Computed values

| formula | case | functional | remark | result |
|---|---|---|---|---|
| interstitial H near the interface of amorphous SiO2 on amorphous InGaZnO4 (model 2) | 3.1 Å into the amorphous InGaZnO4 from interface 1, bonded to 1 O at charge +1, bonded to 1 Zn at charge -1, Fermi level at the VBM of amorphous InGaZnO4, against H2 molecules | HISS | one site in one model; its depth differs with its charge; not checked against measurements | formation energy (charge -1) 4.43 eV |
| gas-phase ion-pair formation e⁻ + SiBr(NMe2)2 → SiBr(NMe2)⁺ + NMe2⁻ + e⁻ | - | r2SCAN-D4//ωB97X-D3(BJ) | not checked against measurements | thermochemical threshold energy at 0 K 9.78 eV |
| OH-terminated amorphous SiO2 (4.1 OH nm⁻²) | reaction O-H* + MoO2Cl2 → O-MoO2Cl* + HCl at a full inhibitor layer of butyltrihydroxysilane (bound by Si(nBu)(OH)3 + H* → SiC4H11O2* + H2O; 2.8 per nm²), 1.45 nm² cell, gas at 10 Pa | transition-state theory on rev-vdW-DF2//r2SCAN+rVV10 | not checked against measurements; an unconfirmed saddle; one patch of a glass that a learned potential made; the slab has a lower form; with estimated vibrations | log10 of the rate constant of the reaction from the adsorbed state in s⁻¹ (400 °C) 3.1 |
| hydrogenated amorphous silicon carbide (a-SiC:H, 42 at.% H, Si40C44H60 cell) | reaction Si-C + H2 → Si-H + H-C of one molecule with one Si-C bond, at one 2.1 Å bond picked for a low product, with the attacked Si bonded to 4 C, and the leaving C to 4 Si at angles of 98°, 109° and 128° to the bond | transition-state theory on r2SCAN+rVV10 | not checked against measurements; the glass is a bond-switching model; other bonds change too; no tunnelling or back reaction | log10 of the prefactor in s⁻¹ (including the zero-point term, 900 °C) 12.1 |